DFT results

crystal, space group, system, method, remark, result
BaLi4Sb2, R-3m, applied [0001]–[11-20] shear of +2.25%, PET-OMat-S+D3(BJ) (machine-learned potential), -, energy relative to the unstrained cell 0.668 meV/atom; shear stress 0.394 GPa
Pb3Ge5, R3m, -, r2SCAN, -, volume 28.4 Å³ per atom
TiWO4, C2/m, -, r2SCAN-L, -, calculated band gap 0.00 eV
Cs3Nb2S11, C2/c, -, PBEsol, -, density 3.284 g/cm³; mean distance to the nearest neighbour 2.371 Å; lattice constant a 36.38 Å; lattice constant b 8.293 Å; lattice constant c 12.71 Å; β of the conventional cell 98.75 °
BaMo2O4, Imma, -, SCAN+rVV10, doubtful, hole mass (harmonic mean over directions) 1.830 m_e
Mg2VO3, C2/m, -, HISS, -, magnetic moment 0.00 μB per atom
Mo3Pt5, Pbam, -, HSE06, -, density of states within about 0.4 eV of the Fermi level 0.766 states/eV per atom; energy relative to the P4/mmm structure 122.1 meV/atom
Na3PuO4, Fmmm, -, PBEsol+SOC, doubtful, calculated band gap 0.00 eV
FeAg9Zn2, P4/mmm, at the lattice parameters of FePd9Zn2, PBEsol, -, magnetic moment 0.25 μB per atom
Hg7Cu, I4/mmm, -, r2SCAN, doubtful: it relaxed to a cell whose proportions differ from the given one's by over 8%, volume 23.1 Å³ per atom
PtPdSi, P4/nmm, -, LAK, doubtful: it includes the strain energy of another functional's geometry, energy relative to the Pnma structure 82.41 meV/atom
Cu2FeAlO4, P312, -, GAM, doubtful: it includes the strain energy of another functional's geometry, formation energy -1.15 eV per atom
MgZn5S5Se, P3m1, -, mTASK, -, electron effective mass 0.25 electron masses
iridium pernitride, P21/c, -2.25% biaxial (100) strain at constant perpendicular cell length, PET-MAD-S 1.6 (machine-learned potential), -, "energy relative to the unstrained cell 25.42 meV/atom; mean in-plane stress, positive in tension -20.71 GPa"
SrNbAsO2, P4/mmm, -, HSE06, doubtful: it includes the strain energy of another functional's geometry, formation energy -1.92 eV per atom
C8O4Te2, Pnnm, biaxially strained by +1% in the (001) plane, HSE06+D3, -, lowest optical phonon at the zone centre (negative if imaginary) 24.67 cm⁻¹